DFT results

Compound	Symmetry	System	Method	Remark	Surface energy [J/m²]
Sc2AuGa3	P3m1	(11-20) surface, 10.8 Å film	HSE06 hybrid DFT	doubtful: it includes the strain energy of another functional's geometry	1.45
orthorhombic Au₆Ag₂Ge (110)	Cmmm	13.8 Å film	DFT-LDA	doubtful: it includes the strain energy of another functional's geometry	1.29